Calculations on a surface Ti atom (bonded to 5 N, and to Cl of the adsorbate; 0.1 Å above the adsorbate-free surface's top heavy atom; one of 2 alike) beside reacted SOCl2 (split into OS (on Ti) and 2 × Cl (on Ti)) on bare TiN(100) surface (θ = 0.86 nm⁻²) with r2SCAN+rVV10 (remark: other products may be lower) yield a shortest Ti–N bond of 2.12 Å, a distance from Ti to its farthest bonded N neighbor of 2.21 Å and an interatomic distance of the Ti-Cl bond (substrate to adsorbate) of 2.31 Å.